Q: What does r2SCAN give for the (0001) surface of GdZnGaGe2 [P3m1]?
A: The specific surface energy is 0.72 J/m2.

Task: estimate the r2SCAN result for the (221) surface of A15 Mo3Ge [Pm-3n].
Answer: specific surface energy 2.76 J/m2

Q: What does r2SCAN give for Dy$_{4}$NiTl (110) [F$\bar{4}$3m, cubic] (NSP calculation)?
A: The specific surface energy is 1.17 J/m2.

Q: What does r2SCAN give for the (210) surface of B2 RuAl [Pm-3m]?
A: The specific surface energy is 2.69 J/m2.

Task: estimate the PBEsol result for A15 Ti$_{3}$Au (110).
Answer: specific surface energy 2.53 J/m2

Q: What does r2SCAN give for Cu$_{3}$AsO$_{4}$ (103) [I$\bar{4}$2m, tetragonal] (remark: perhaps lowered by a distortion)?
A: The specific surface energy is 0.11 J/m2.

Task: estimate the r2SCAN result for half-Heusler MgNiBi (331) (NSP calculation).
Answer: specific surface energy 0.95 J/m2

Task: estimate the r2SCAN result for Fe$_{5}$B$_{3}$ (103) [I4/mcm, tetragonal].
Answer: specific surface energy 2.73 J/m2

Task: estimate the r2SCAN result for MnCo$_{8}$ (100) [I4/mmm, tetragonal].
Answer: specific surface energy 2.54 J/m2

Q: What does r2SCAN give for the (21-30) surface of Rb2LiMnH6 [P-3m1]?
A: The specific surface energy is 0.32 J/m2.

Task: estimate the r2SCAN result for MgPt$_{2}$Si$_{2}$ (301) [P2$_{1}$/m, monoclinic].
Answer: specific surface energy 1.10 J/m2

Task: estimate the r2SCAN+rVV10 result for the (111) surface of Tl4SeI2 [Pbam].
Answer: specific surface energy 0.25 J/m2

Q: What does r2SCAN give for Sr$_{3}$ZnTa$_{2}$O$_{9}$ (0001) [P$\bar{3}$m1, trigonal]?
A: The specific surface energy is 1.18 J/m2.

Task: estimate the r2SCAN result for C15b LaMgNi$_{4}$ (311).
Answer: specific surface energy 1.46 J/m2

Task: estimate the r2SCAN result for Fe$_{5}$Co$_{4}$Ge (11$\bar{2}$0) [R$\bar{3}$m, rhombohedral].
Answer: specific surface energy 2.44 J/m2

Q: What does r2SCAN give for Ag$_{2}$CdSnTe$_{3}$S (001) [Cm, monoclinic] (remark: may be polar)?
A: The specific surface energy is 0.60 J/m2.

Q: What does r2SCAN give for the (010) surface of CaRuO4 [Pbcn]?
A: The specific surface energy is 0.69 J/m2.

Task: estimate the r2SCAN result for PbMgO$_{3}$ (01$\bar{1}$2) [R$\bar{3}$, rhombohedral].
Answer: specific surface energy 1.19 J/m2

Q: What does r2SCAN give for Zr$_{5}$Pb$_{3}$ (10$\bar{1}$2) [P6$_{3}$/mcm, hexagonal]?
A: The specific surface energy is 1.37 J/m2.

Q: What does r2SCAN give for Sr$_{3}$Al$_{2}$P$_{4}$ (201) [C2/c, monoclinic]?
A: The specific surface energy is 0.72 J/m2.

Q: What does r2SCAN give for TaNbTc$_{2}$ (111) [Fm$\bar{3}$m, cubic]?
A: The specific surface energy is 3.32 J/m2.

Task: estimate the r2SCAN result for the (211) surface of CaB4 [P4/mbm].
Answer: specific surface energy 2.01 J/m2

Task: estimate the r2SCAN+rVV10 result for the (110) surface of KCaCl3 [Pm-3m] (remark: perhaps lowered by a distortion).
Answer: specific surface energy 0.29 J/m2

Q: What does r2SCAN give for Hf$_{3}$Zr$_{2}$Ni$_{2}$ (20$\bar{1}$) [C2/m, monoclinic] (NSP calculation)?
A: The specific surface energy is 1.94 J/m2.